{"compound": "PaU2S6", "space_group": "Immm, #71", "method": "r2SCAN", "electrons per atom (filled shells, Pa 6d)": 2.5, "electrons per atom (filled shells, Pa 5f)": 1.7, "band centre from the Fermi level (filled shells, Pa 5f) [eV]": -2.51, "electrons per atom (filled shells, U 6d)": 2.1, "electrons per atom (filled shells, U 5f)": 3.0, "band centre from the Fermi level (filled shells, U 5f) [eV]": -0.76}
{"compound": "Ca5Au2N4", "space_group": "P4/ncc, #130", "method": "r2SCAN", "field gradient Vzz (Au) [×10²¹ V/m²]": -68.7, "field gradient's asymmetry (Au)": 0.05, "quadrupole coupling size (Au) [MHz]": 908, "highest NQR line (Au) [MHz]": 454}
{"compound": "Mn2Pd5Au5", "space_group": "C2/m", "method": "r²SCAN with spin–orbit coupling", "magnetic anisotropy energy [meV per magnetic atom]": 0.099, "magnetic anisotropy field [T]": 0.73}
{"compound": "MgZnTe2", "space_group": "Cm, #8", "method": "r²SCAN+rVV10", "rms displacement at 298 K (Mg, a) [Å]": 0.139, "rms displacement at 298 K (Mg, b) [Å]": 0.141, "rms displacement at 298 K (Mg, c) [Å]": 0.136, "rms displacement at 298 K (Zn, a) [Å]": 0.131, "rms displacement at 298 K (Zn, b) [Å]": 0.134, "rms displacement at 298 K (Zn, c) [Å]": 0.139}
{"compound": "Ba3Mn2ScO9", "space_group": "P6_3/mmc, #194", "method": "r2SCAN", "spin wave stiffness [meV Å²]": 122, "exchange stiffness [pJ/m]": 1.2}
{"compound": "Mg2Ir3Ga2", "space_group": "R-3m, #166", "method": "r2SCAN", "energy above hull [meV/atom]": 98}
{"compound": "Ta2MnRh9", "space_group": "P4/mmm, #123", "method": "r²SCAN with spin–orbit coupling", "orbital moments (spins along c, Ta) [μB]": 0.001, "orbital moments (spins along c, Mn) [μB]": 0.026, "orbital moments (spins along a, Ta) [μB]": 0.002, "orbital moments (spins along a, Mn) [μB]": 0.027}
{"compound": "Ir2NbSi", "space_group": "Cmcm, #63", "system": "recoil-free γ-ray resonance absorption by iridium-193", "method": "r2SCAN", "quadrupole splitting (Ir) [mm/s]": 1.46, "field gradient Vzz (Ir) [×10²¹ V/m²]": 9.30, "field gradient's asymmetry (Ir)": 0.30}
{"compound": "BaSr2O3", "space_group": "P-3m1", "system": "Ni on Sr's site, in the growth that favours it most", "method": "r²SCAN with HSE06 band edges", "formation energy with Fermi level at valence band top (charge +2) [eV]": 0.96, "formation energy with Fermi level at valence band top (charge +1) [eV]": 0.79}
{"compound": "LaIrZn", "space_group": "Pnma", "method": "r2SCAN", "quadrupole coupling size (Ir) [MHz]": 419, "highest NQR line (Ir) [MHz]": 230}
{"compound": "Ti3Fe4P4", "space_group": "Immm, #71", "method": "r²SCAN with spin–orbit coupling", "magnetic anisotropy constant [MJ/m³]": 0.059, "magnetic anisotropy energy [meV per magnetic atom]": 0.012}
{"compound": "Rh2CrAl", "space_group": "Fm-3m, #225", "method": "r²SCAN with spin–orbit coupling", "magnetic anisotropy constant [MJ/m³]": -1.34, "magnetic anisotropy energy [meV per magnetic atom]": -0.45}
{"compound": "Bi6SeO12", "space_group": "R-3", "system": "Sn on Bi's site", "method": "r²SCAN with HSE06 band edges", "zero phonon line (hole capture at charge -1) [eV]": 2.87, "relaxation energy (hole capture at charge -1) [eV]": 1.98, "mean phonon energy (hole capture at charge -1) [meV]": 28, "lower bound on the Huang Rhys factor (hole capture at charge -1)": 71.2, "classical barrier to nonradiative capture (hole capture at charge -1) [eV]": 0.10, "emission peak if radiative (hole capture at charge -1) [eV]": 0.90}
{"compound": "NaLi5Sn4", "space_group": "R3m", "system": "holes", "method": "r²SCAN with spin–orbit coupling", "remark": "The undoped crystal's own electrons and holes change the coefficient by 10 μV/K or more up to 10²¹ per cm³ at 300 K, up to 10²¹ at 600 K and up to 10²¹ at 900 K, and the second set's often at heavier doping and lower temperature too. Those values, of which some even have their sign reversed, hang on the overlap, and on giving electrons and holes the same relaxation time. r2SCAN can close a real gap. HSE06 gives these bands no gap", "Seebeck coefficient at 900 K (doping 1e+21 per cm³) [μV/K]": -18}
{"compound": "amorphous Sc0.8Al0.2O1.5 on 4H-SiC", "method": "r2SCAN", "remark": "a learned potential made the glass", "insulator density [g/cm³]": 3.555, "insulator's optical permittivity": 3.908}
{"compound": "tetragonal InGaAs2(112) [zincblende (110)]/tetragonal Bi2O2Se(103)", "method": "r²SCAN+rVV10 with HSE06 band edges", "remark": "this method missed its lab check", "conduction offset (film less substrate) [eV]": 0.46}
{"compound": "orthorhombic inverse perovskite Sr3SiO", "system": "hole carriers", "method": "HSE06 with spin–orbit coupling", "Seebeck coefficient at 300 K (doping 1e+21 per cm³) [μV/K]": 25}
{"compound": "ZrTi2Au", "space_group": "Ama2, #40", "method": "r2SCAN", "quadrupole coupling size (Au) [MHz]": 19.3, "highest NQR line (Au) [MHz]": 10.1}
{"compound": "BiB2O4F", "space_group": "P3_2, #145", "system": "V_Bi", "method": "DD-RSH-CAM", "transition level above valence band (+1/0) [eV]": 2.80}
{"compound": "Ca7GeN6", "space_group": "Pbcn, #60", "method": "r2SCAN", "hole Frohlich coupling": 3.75, "hole polaron binding [meV]": 220}
{"compound": "Ba2Ag3AuBi4", "space_group": "P-4m2", "method": "r²SCAN+rVV10", "field gradient Vzz (Au) [×10²¹ V/m²]": -2.37, "field gradient's asymmetry (Au)": 0.00}
{"compound": "Zr2AuN", "space_group": "Cmcm", "method": "r2SCAN", "field gradient Vzz (Au) [×10²¹ V/m²]": 26.5, "field gradient's asymmetry (Au)": 0.03, "quadrupole coupling size (Au) [MHz]": 351, "highest NQR line (Au) [MHz]": 176}
{"compound": "AgBS2", "space_group": "P2_1, #4", "method": "r2SCAN", "rms displacement at 298 K (Ag, a) [Å]": 0.183, "rms displacement at 298 K (Ag, b) [Å]": 0.208, "rms displacement at 298 K (Ag, c) [Å]": 0.156, "rms displacement at 298 K (B, a) [Å]": 0.136, "rms displacement at 298 K (B, b) [Å]": 0.120, "rms displacement at 298 K (B, c) [Å]": 0.103}
{"compound": "CsVP2S7", "space_group": "C2, #5", "method": "r2SCAN", "rms displacement along one axis at 298 K (Cs) [Å]": 0.210, "rms displacement along one axis at 298 K (V) [Å]": 0.129, "rms displacement along one axis at 298 K (P) [Å]": 0.123, "rms displacement along one axis at 298 K (S) [Å]": 0.146}
{"compound": "HfMn4Pt15", "space_group": "P4/mmm, #123", "method": "r²SCAN with spin–orbit coupling", "orbital moments (spins along c, Hf) [μB]": 0.006, "orbital moments (spins along [110], Hf) [μB]": 0.008}
{"compound": "NaTa3O8", "space_group": "Ibam, #72", "system": "W_Ta, Wyckoff site 8j, x = 0.24, y = 0.26, z = 0, optimal growth conditions for forming the defect", "method": "r²SCAN with HSE06 band edges", "formation energy with Fermi level at valence band top (charge +1) [eV]": -2.63, "formation energy with Fermi level at valence band top (charge 0) [eV]": 0.77, "formation energy with Fermi level at valence band top (charge -1) [eV]": 4.80}
{"compound": "ReP3", "space_group": "Pnma, #62", "method": "HSE06 with spin–orbit coupling", "undoped Seebeck coefficient (300 K) [μV/K]": 13, "undoped Seebeck coefficient (600 K) [μV/K]": -20, "undoped Seebeck coefficient (900 K) [μV/K]": -37}
{"compound": "CaTiTeO6", "space_group": "P312, #149", "system": "Al_Ti, in the growth environment that most promotes this defect", "method": "r²SCAN with HSE06 band edges", "formation energy with Fermi level in mid gap [eV]": 0.86}
{"compound": "Mn2Rh3Pt3", "space_group": "Pmmm, #47", "method": "r²SCAN with spin–orbit coupling", "magnetic anisotropy constant [MJ/m³]": 0.61, "magnetic anisotropy energy [meV per magnetic atom]": 0.22}
{"compound": "LaPdSbO6", "space_group": "P312, #149", "system": "Sb_Pd, μi fixed by the host's decomposition phases", "method": "r²SCAN with HSE06 band edges", "remark": "further charges may be stable", "formation energy with Fermi level at valence band top (charge 0) [eV]": 0.07}
{"compound": "tetragonal Ba3SiO5(112)/monoclinic LiTa3O8(110)", "method": "r²SCAN+rVV10", "work of separation [J/m²]": 1.02}
{"compound": "YBi2O4I", "space_group": "P4/mmm, #123", "method": "r2SCAN", "hole Frohlich coupling": 2.94, "hole polaron binding [meV]": 123, "hole polaron mass [m_e]": 2.3}